Computed values

Crystal	Case	Functional	Remark	Thermochemical threshold at 0 K [eV]
gas-phase electron-impact dissociative ionization AlCl(AsH3) + e⁻ → Cl⁺ + Al(AsH3) + 2e⁻	-	ωB97M-V//ωB97X-D3(BJ)	not checked against measurements	18.20
electron-impact ion-pair formation from gas-phase Rh(CO)3 producing Rh(CO)2⁻ and CO⁺	-	r2SCAN-D4//ωB97X-D3(BJ)	not checked against measurements	13.20
e + CFI3 → I + CFI2+ + 2e (dissociative ionization, gas phase)	-	ωB97M-V//ωB97X-D3(BJ)	-	9.43
the gas-phase dissociative ionization e⁻ + Rh(hfac)(C2H4) → Rh(hfac) + C2H4⁺ + 2 e⁻	hfac: hexafluoroacetylacetonato	r2SCAN-D4//ωB97X-D3(BJ)	not checked against measurements; a ground state's spin is unsure	12.27